{"compound": "Lu3Fe11C4", "space_group": "P6/mmm", "method": "DFT (PBE)", "net moment [μB/atom]": 0.77}
{"compound": "ordered Hf₀.₅Zr₀.₅O₂", "space_group": "P3̄m1, trigonal", "system": "under +6.75% shear between [11̄00] and [112̄0]", "method": "PET-OMat-S+D3(BJ) (machine-learned potential)", "energy relative to the unstrained cell [meV/atom]": 26.87, "shear stress [GPa]": 9.246}